Calculated properties

When CdZn₃S₂Se₂ in P3m1, No. 156 (at 8 GPa) is calculated with DFT (PBEsol), the calculated energy band gap is 1.0 eV.